First-principles data

Calculations on interstitial O in bixbyite In2O3 (Ia-3) (charge +1, spin 1/2, about C1 symmetry) with PBEsol on HSE06 geometries yield a sum of In atomic spin populations of 0.00 electrons and a sum of O atomic spin populations of 1.00 electrons.